First-principles data

1. Mo2O3 (P4/mbm): HSE06 hybrid DFT calculated band gap 0.00 eV
2. Na$_3$PbS (R$\bar{3}$m): r2SCAN+rVV10 (remark: without spin-orbit coupling) calculated band gap 0.00 eV
3. Li$_2$NiAlCrO$_5$ (R3m): r2SCAN+U calculated band gap 3.07 eV
4. SnSiO4 (Pbcn): r2SCAN+rVV10 calculated band gap 3.50 eV